SnS₂ (tin disulfide), sheet by PBE+D3(BJ) -> electron affinity 5.17 eV
O6 Sn1 Sr2 Ti1 [Fm3̄m], at 1.5 GPa by PBEsol -> calculated smallest direct gap 3.093 eV